{"compound": "cesium sodium copper chloride (Cs3NaCu2Cl6)", "space_group": "P-3m1", "method": "r2SCAN+rVV10", "energy separation between the two highest valence bands [eV]": 0.00}